Mg2Y3Sn (space group P-3m1) (under biaxial strain of +1.2% in the (0001) plane) was studied in PBEsol, where its cell volume per atom equals 26 A^3/atom. Co3PtCu4 (space group P2/m) (under biaxial strain of -1.6% in the (001) plane) was studied in PET-OMat-S (machine-learned potential), where its cell volume per atom equals 12 A^3/atom.